Computed values

Hg2SeTe (I-42d), (110) surface, 4.5 Å film; DFT-r2SCAN; surface energy per unit area: 0.13 J m⁻²